ωB97M-V/SMD//B3LYP-D4 run on TS1 structure for attack of H3PO4 on Ti(OH)3-OTi(OH)3 (a molecular model of TiO2) leading to Ti–O cleavage in water, no further explicit waters, etchant at 1 mol/L, a path on which the metal first binds the new group; at this point: Ti-O forms finished: Ti-O Wiberg bond order (bond to the leaving group) = 0.92, intrinsic atomic orbital charge on the central Ti = 1.52 e, intrinsic atomic orbital charge on the leaving O = -0.75 e, Ti-O Wiberg bond order (forming bond) = 0.08
ωB97M-V/SMD//B3LYP-D4 run on the third transition state in the aqueous cleavage of the Ti-O bond of Ti(OH)3-OTi(OH)3 (a cluster model of TiO2) by HO2⁻ (keeping its O-O bond), 3 further explicit waters, etchant at 1 mol/L, a path on which the metal first binds the new group; at this point: H transfer finished: Ti-O Wiberg bond order (bond to the leaving group) = 1.23, intrinsic atomic orbital charge on the central Ti = 1.43 e, intrinsic atomic orbital charge on the leaving O = -0.76 e
ωB97M-V/SMD//B3LYP-D4 run on second transition state in the aqueous cleavage of the Ti-O bond of TiF3-OSi(OH)3 (a cluster model of a silicate of Ti) by H2O2 (keeping its O-O bond), 3 further explicit waters, etchant at 1 mol/L, a path on which the metal first binds the new group; at this point: H transfer finished: Ti-O Wiberg bond order (bond to the leaving group) = 0.95, intrinsic atomic orbital charge on the central Ti = 1.65 e, intrinsic atomic orbital charge on the leaving O = -0.87 e